At the HSE06 hybrid DFT level, Ga2AlInAs4 in Amm2 shows an average nearest-neighbor distance around Ga (CN = 4) of 2.478 angstrom.